Computed values

Q: What does DSH give for BaMg2O3 (space group Immm) (at 4 GPa)?
A: The calculated lowest direct bandgap is 6.444 eV.

Task: estimate the CHGNet 0.3.0 (machine-learned potential) result for orthorhombic BaCu₃O₄ (space group Cmmm, no. 65).
Answer: lowest optical phonon frequency at Γ (imaginary shown as negative) 47.32 1/cm

Task: estimate the SevenNet-0 (machine-learned potential) result for tetragonal ScTiO (space group P4/nmm, no. 129).
Answer: enthalpy of formation -1.97 eV atom⁻¹

Task: estimate the DFT-PBEsol result for trigonal TiSi₂C₃ (space group P3m1, no. 156).
Answer: enthalpy of formation -0.17 eV atom⁻¹

Task: estimate the DFT-PBEsol result for tetragonal ordered MgS₀.₅Se₀.₅ (space group I4̄2d, no. 122).
Answer: enthalpy of formation -1.31 eV atom⁻¹

Q: What does DFT (r2SCAN) give for triclinic NaBaAgSnTe₃S (space group P1, no. 1)?
A: The enthalpy of formation is -0.93 eV atom⁻¹.

Q: What does r2SCAN+D3(BJ) give for tetragonal ordered ZnGe₀.₅Si₀.₅P₂ (space group I4̄, no. 82)?
A: The enthalpy of formation is -0.34 eV atom⁻¹.

Task: estimate the DFT-PBEsol result for YAgAu2 (space group P4/mmm).
Answer: cell volume per atom 19.6 A^3/atom

Task: estimate the PET-MAD-S 1.6 (machine-learned potential) result for trigonal InGaAl₄P₆ (space group P3m1, no. 156).
Answer: stiffness matrix element C44 36.24 GPa, VRH Poisson's ratio 0.263, calculated Vickers hardness (empirical relation) 6.656 GPa, longitudinal wave velocity of the polycrystalline aggregate 6.646 km/s, transverse sound velocity vt of the polycrystalline aggregate 3.770 km/s and Debye characteristic temperature from elastic data 449.9 K

Task: estimate the PET-OMat-S (machine-learned potential) result for cubic CrAu₃ (space group Pm3̄m, no. 221).
Answer: lowest optical phonon frequency at Γ (imaginary shown as negative) 72.38 1/cm

Task: estimate the DFT-PBEsol result for FeNi5 (space group P-62m).
Answer: magnetic moment per atom 0.96 μ_B/atom

Q: What does hybrid DFT (HSE06) give for monoclinic Ta₂NiPdAl₂ (space group C2/m, no. 12)?
A: The calculated band gap is 0.00 eV.